Computed values

Crystal	Space group	Case	Functional	Volume per atom [A^3/atom]
Cu2ZnSnS2Te2	No. 42	4 GPa	PET-OMat-S (machine-learned potential)	23.1